Computed values

r2SCAN+rVV10 predicts that the reaction B-O + HF → B-F + H-O of one molecule with one B-O bond in borophosphosilicate glass with three B and two P to 14 Si (modelled as Si28B6P4O75) (at one 1.36 Å bond picked as typical, with the attacked B bonded to 3 O, and the leaving O to 1 B and 1 Si at an angle of 127° to the bond, in the product) (remark: the glass is a bond-switching model; the attacked bond doesn't fully break) has a Bader charge of the attacked B of 2.46 e, a Bader charge of the leaving O of -1.49 e, a Bader charge of the molecule's F of -0.86 e and a Bader charge of the transferred H of 0.69 e.
rev-vdW-DF2//r2SCAN+rVV10 predicts that the reaction O-Hf(NEt2)3* + H2O + H2O → O-Hf(NEt2)2(OH)* + HNEt2 + H2O (co-reactant's ligand exchange; following O-H* + Hf(NEt2)4 → O-Hf(NEt2)3* + HNEt2; the grafted Hf is bonded to one O and one OH of the surface) on α-cristobalite SiO2(101) with 4.9 single silanols per nm² (1.63 nm² cell) (remark: not checked against measurements; other bonds change too) has a reaction energy (from the separated reactants to the separated products) of -1.24 eV, a reaction energy (from the separated reactants to the adsorbed products, before desorption) of -1.98 eV and a desorption energy of both gaseous products of 0.74 eV.
rev-vdW-DF2//r2SCAN+rVV10 gives MoCl5 adsorbed on amorphous Al2O3 film surface with an areal OH density of 7.2/nm² (surface cell area 1.11 nm²) (remark: not checked against measurements; includes a rearrangement of the surface; one patch of a glass that a learned potential made; the reference surface relaxed to a lower form; the slab has a lower form) a molecular adsorption energy (negative if bound) of -1.67 eV.
B3LYP-D4/C-PCM with 12 explicit outer waters predicts that [VO(C2H3O2)(OH)2(H2O)] in aqueous solution (octahedral, singlet, ligand bound by 2 carboxyl O; ligand, in any protonation state: acetate) has a mean bond length from V to the ligand's carboxyl O of 2.119 Å, a mean bond length from V to oxo of 1.576 Å, a mean bond length from V to hydroxide of 1.781 Å, a mean bond length from V to water of 2.380 Å, a number of hydrogen bonds donated to the outer waters of 4 and a number of hydrogen bonds accepted from the outer waters of 5.